Calculated properties

YAl3N4 (C2/m) by DFT-PBEsol => average Y-site bond length (3 nearest neighbors) 2.193 Å